Simulation summary

Formula	Space group	Case	Functional	Remark	Vanadium-51 quadrupolar coupling CQ [MHz]
diamond cubic silicon	Fd-3m	vanadium at an interstitial site, charge +2, spin 3/2, about Td symmetry, nucleus: V with 10 Si at 2.47 to 2.76 Å, part of the defect and with the most spin	DD-PBE0 on HSE06 geometries	not checked against measurements	0.00